Computed values

HSE run on near-interface interstitial H atom in the Al2O3-on-In0.5Ga0.5As(110) stack, 0.1 Å into the amorphous Al2O3 from interface 2, the lower (110) face of In0.5Ga0.5As against Al2O3, bonded to 1 As at charge +1, bonded to 1 As at charge -1 (remark: one site in one model; this method missed its lab check) finished: isotropic Ga-69 hyperfine coupling of the atom with the most spin (charge state 0) = 3000.8 MHz